Calculated properties

Ba₁₆CaMn₇I₄₈ [P-1, no. 2] | r2SCAN+U+rVV10 | crystal density 5.00 g/cc | decomposition energy (negative if stable) 5 meV/atom
NaV₃O₇ [C2, no. 5] | r2SCAN+U | crystal density 3.44 g/cc | decomposition energy (negative if stable) 9 meV/atom